compound  system  theory  remark  oxygen-17 quadrupolar coupling C_Q [MHz]
amorphous InGaZnO4 generated with a cooling rate of 270 K/ps  O atom (bonded to 1 In, 1 Ga and 1 Zn at 1.82 to 2.02 Å), no defects, quench #6  r2SCAN with semicore states  such values missed their lab check; a learned potential made the glass  5.57